Calculations on an ordered monolayer of the thiol C4H10S (R-SH → RS* + ½ H2, R = butyl) on bare β-Mo2N(001) (5.54 molecules per nm², 1 per cell) with BEEF-vdW on rev-vdW-DF2 geometries (remark: not checked against measurements; r2SCAN+rVV10's magnetism here may be an artefact; the uncoated surface has a lower, rebuilt form) yield a reaction energy per molecule relative to the uncoated surface and gas-phase molecules (negative = favorable) of -1.82 eV.
With BEEF-vdW on rev-vdW-DF2 geometries, we obtain for an ordered monolayer of the amine C12H27N (R-NH2 → RNH2*, R = dodecyl) on bare WC(0001), ending in W (4.55 molecules per nm², 1 per cell) (remark: not checked against measurements) a reaction energy per molecule relative to the uncoated surface and gas-phase molecules (negative = favorable) of -1.54 eV and a WF of the uncoated surface of 5.09 eV.
With rev-vdW-DF2, we obtain for an ordered monolayer of the sulfonic acid C6H6O3S (R-SO3H → RSO3* + ½ H2, R = phenyl) on adsorbate-free Rh(111) surface (4.6 molecules per nm², 2 per cell) (remark: not checked against measurements) a reaction energy per molecule relative to the uncoated surface and gas-phase molecules (negative = favorable) of -1.43 eV, a reaction energy per unit area relative to the uncoated surface and gas-phase molecules (negative = favorable) of -6.6 eV/nm² and a WF of the uncoated surface of 5.46 eV.
With optB88-vdW on rev-vdW-DF2 geometries, we obtain for an ordered monolayer of the amine C4H11N (R-NH2 → RNH2*, R = butyl) on adsorbate-free Ag(111) surface (3.97 molecules per nm², 2 per cell) (remark: not checked against measurements; not every molecule is bonded to the surface) a reaction energy per molecule relative to the uncoated surface and gas-phase molecules (negative = favorable) of -0.98 eV.
With optB88-vdW on rev-vdW-DF2 geometries, we obtain for an ordered monolayer of the phosphonic acid C8H19O3P (R-PO(OH)2 → RPO3H* + H*, R = octyl, H* on a surface anion) on uncovered β-Ga2O3 (010) surface (2.91 molecules per nm², 2 per cell) (remark: not checked against measurements; the uncoated surface has a lower, rebuilt form; protons moved, so the layer isn't quite the equation's product; includes a rearrangement of the surface) a reaction energy per molecule relative to the uncoated surface and gas-phase molecules (negative = favorable) of -4.71 eV.
With rev-vdW-DF2, we obtain for an ordered monolayer of the carboxylic acid C3H6O2 (R-COOH → RCOO* + H*, R = ethyl, H* on a surface anion) on bare rutile SnO2(110) (2.33 molecules per nm², 1 per cell) (remark: not checked against measurements; sensitive to the slab's thickness) a reaction energy per molecule relative to the uncoated surface and gas-phase molecules (negative = favorable) of -2.61 eV and a reaction energy per unit area relative to the uncoated surface and gas-phase molecules (negative = favorable) of -6.1 eV/nm².
Calculations on an ordered monolayer of the alkyne C8H6 (R-C≡CH → RCC* + ½ H2, R = phenyl) on adsorbate-free Ni(111) surface (3.21 molecules per nm², 1 per cell) with rev-vdW-DF2 (remark: not checked against measurements) yield a reaction energy per molecule relative to the uncoated surface and gas-phase molecules (negative = favorable) of -2.21 eV, a reaction energy per unit area relative to the uncoated surface and gas-phase molecules (negative = favorable) of -7.1 eV/nm² and a WF of the uncoated surface of 5.36 eV.
With optB88-vdW on rev-vdW-DF2 geometries, we obtain for an ordered monolayer of the sulfonic acid C6H6O3S (R-SO3H → RSO3* + ½ H2, R = phenyl) on adsorbate-free Cu(100) surface (5.26 molecules per nm², 2 per cell) (remark: not checked against measurements) a reaction energy per molecule relative to the uncoated surface and gas-phase molecules (negative = favorable) of -1.65 eV.
With optB88-vdW on rev-vdW-DF2 geometries, we obtain for an ordered monolayer of the thiol C4H10S (R-SH → RS* + ½ H2, R = butyl) on adsorbate-free Ti(0001) surface (4.49 molecules per nm², 1 per cell) (remark: not checked against measurements; r2SCAN+rVV10's magnetism here may be an artefact; without spin, though the layer may be magnetic) a reaction energy per molecule relative to the uncoated surface and gas-phase molecules (negative = favorable) of -3.10 eV.
With BEEF-vdW on rev-vdW-DF2 geometries, we obtain for an ordered monolayer of the carboxylic acid C7H6O2 (R-COOH → RCOO* + ½ H2, R = phenyl) on adsorbate-free TiC(100) (3.57 molecules per nm², 1 per cell) (remark: not checked against measurements) a reaction energy per molecule relative to the uncoated surface and gas-phase molecules (negative = favorable) of -1.07 eV and a WF of the uncoated surface of 4.66 eV.
Calculations on an ordered monolayer of the amine C4H11N (R-NH2 → RNH2*, R = butyl) on adsorbate-free RuO2(110) (3.4 molecules per nm², 2 per cell) with BEEF-vdW on rev-vdW-DF2 geometries (remark: not checked against measurements; r2SCAN+rVV10's magnetism here may be an artefact; without spin, though the layer may be magnetic) yield a reaction energy per molecule relative to the uncoated surface and gas-phase molecules (negative = favorable) of -1.69 eV.
Calculations on an ordered monolayer of the phosphonic acid C8H19O3P (R-PO(OH)2 → RPO3H* + ½ H2, R = octyl) on adsorbate-free Ru(10-10) surface (4.36 molecules per nm², 1 per cell) with r2SCAN+rVV10 on rev-vdW-DF2 geometries (remark: not checked against measurements) yield a reaction energy per molecule relative to the uncoated surface and gas-phase molecules (negative = favorable) of -3.18 eV and a WF of the uncoated surface of 4.83 eV.
Calculations on an ordered monolayer of the sulfonic acid C18H38O3S (R-SO3H → RSO3* + ½ H2, R = octadecyl) on bare TiN(100) (3.74 molecules per nm², 1 per cell) with rev-vdW-DF2 (remark: not checked against measurements) yield a reaction energy per molecule relative to the uncoated surface and gas-phase molecules (negative = favorable) of -3.95 eV, a reaction energy per unit area relative to the uncoated surface and gas-phase molecules (negative = favorable) of -14.7 eV/nm² and a WF of the uncoated surface of 3.20 eV.
Calculations on an ordered monolayer of the amine C6H7N (R-NH2 → RNH2*, R = phenyl) on adsorbate-free MgO(100) (3.25 molecules per nm², 2 per cell) with rev-vdW-DF2 (remark: not checked against measurements) yield a reaction energy per molecule relative to the uncoated surface and gas-phase molecules (negative = favorable) of -0.94 eV and a reaction energy per unit area relative to the uncoated surface and gas-phase molecules (negative = favorable) of -3.1 eV/nm².
With r2SCAN+rVV10 on rev-vdW-DF2 geometries, we obtain for an ordered monolayer of the phosphonic acid C12H27O3P (R-PO(OH)2 → RPO3H* + H*, R = dodecyl, H* on a surface anion) on clean α-Al2O3(1-102) surface (4.11 molecules per nm², 1 per cell) (remark: not checked against measurements) a reaction energy per molecule relative to the uncoated surface and gas-phase molecules (negative = favorable) of -5.31 eV.
Calculations on an ordered monolayer of the carboxylic acid C7H5F9O2 (R-COOH → RCOO* + ½ H2, R = 1H,1H,2H,2H-perfluorohexyl) on adsorbate-free Al(111) surface (2.9 molecules per nm², 1 per cell) with r2SCAN+rVV10 on rev-vdW-DF2 geometries (remark: not checked against measurements; a thicker slab binds a little more weakly) yield a reaction energy per molecule relative to the uncoated surface and gas-phase molecules (negative = favorable) of -2.26 eV.